{"formula": "Be2Zn3CdSe2Te4", "sg": "C2, No. 5", "case": "+1% uniaxial strain along [100]", "xc": "HSE06", "remark": "without LO-TO splitting", "top zone-centre optical mode [cm-1]": 463}
{"formula": "Zr2TiAg", "sg": "P4_2/mmc, No. 131", "xc": "EAM (force field)", "volume [Å³ per atom]": 20.8}
{"formula": "BiAlO3", "sg": "Cm", "xc": "HSE06+BSE", "n(589 nm) with excitonic effects": 2.415}
{"formula": "D022 NbGa3", "case": "+1.6% uniaxial strain along [001]", "xc": "r²SCAN", "remark": "doubtful", "room-temperature resistivity [μΩ-cm]": 25.8}
{"formula": "In2ZrBr6", "sg": "P-3m1, No. 164", "xc": "vdW-DF3-opt2", "single-crystal elastic constant C44 [GPa]": 0.09}
{"formula": "TiPd2In", "sg": "Fm-3m, No. 225", "xc": "GAM", "remark": "without LO-TO splitting", "top zone-centre optical mode [cm-1]": 200}
{"formula": "PtGeS2Se", "sg": "C2/m", "xc": "r2SCAN+rVV10", "B_0 [GPa]": 30}
{"formula": "In4BAs2PSb2", "sg": "Cm, No. 8", "case": "-2.4% biaxial strain in the (001) plane, other dimensions held", "xc": "r2SCAN+D3(BJ)-ATM", "calculated lowest direct band-gap energy E_dir [eV]": 0.269}